SnC in P63mc
functional: HSE06@PBE
computed band gap: 1.60 eV

NaCl-type barium sulphide
functional: GGA-PBEsol
computed band gap: 2.13 eV
lab value: band gap 3.78 eV (rock salt, indirect)

HfTi2N3 in P-3m1, (11-20) plane strained biaxially by -1.6%
functional: optB88-vdW
computed band gap: 0.00 eV

alpha-germanium monotelluride, (11-20) plane strained biaxially by -0.5%
functional: GLLB-SC
computed band gap: 0.62 eV
lab value: unstrained GeTe (R3m): optical gap 0.5 eV

BaSrTi2O6 in P4mm
functional: GW (G₀W₀@PBE)
computed band gap: 3.28 eV
lab value: Ba0.5Sr0.5TiO3 (alloy, Pm-3m): optical gap 3.2 eV (film, spin-coated at 8000 rpm on Si, annealed at 850 C, Tauc plot from reflectance)

SnSi4Ge5 in Imm2
functional: GFN1-xTB (tight binding)
computed band gap: 0.28 eV

Li8ZrO6 in R-3, +3.6% shear strain between [11-20] and [1-100]
functional: GGA-PBE
computed band gap: 4.93 eV

SiGe in Cm, uniaxial [100] strain of +3%, laterally clamped
functional: GGA-PBE
remark: doubtful: the gap is so narrow that the bands may be crossed or inverted
computed band gap: 0.12 eV
lab value: Si0.5Ge0.5 (alloy, amorphous): optical gap 1.45 eV (film, hydrogenated a-Si,Ge:H, about 50 at.% Ge, glow discharge, Tauc plot)

ZrSnO4 in Cmmm, (010) plane strained biaxially by -2%
functional: HSE
computed band gap: 4.19 eV

hafnium mononitride in P63/mmc
functional: GGA-PBEsol
computed band gap: 0.00 eV
lab value: HfN (Fm-3m): band gap 0 eV (a metal, no gap)

Mg8S7Se in P3m1
functional: LDA
computed band gap: 2.69 eV

HfCrCSi in R3m
functional: WC
computed band gap: 0.00 eV

GeSiO4 in Cmmm, (001) plane strained biaxially by +2%
functional: GW (G₀W₀@PBEsol)
computed band gap: 5.26 eV

zinc metasilicate in Ibam, uniaxial [100] strain of +1.5%, laterally clamped
functional: HSE06@PBE
computed band gap: 5.40 eV

magnesite (magnesium carbonate)
functional: HSE06@PBE
computed band gap: 7.09 eV

BiSbTe3 in P21/m
functional: PBEsol0
computed band gap: 0.92 eV